Calculated properties

When an O atom (bonded to 1 Ga and 2 Zn; to 1 In, 1 Ga and 2 Zn without the defect; 2.90 Å from the defect) at an O vacancy holding one H (charge -1; as H on metal; the missing O was bonded to 2 In and 1 Ga; nearest metals Ga at 2.0 Å, In at 2.6 Å, In at 2.9 Å, Ga at 2.9 Å and Zn at 3.3 Å) in amorphous InGaZnO4 with a low mass density of 5.53 g cm⁻³ is calculated with r²SCAN (remark: such values missed their lab check; a learned potential made the glass; metals trap two of the electrons, and in HSE06 such forms are almost never as stable as charge +1), the C_Q(¹⁷O) is -4.61 MHz and the quadrupole asymmetry parameter η is 0.73.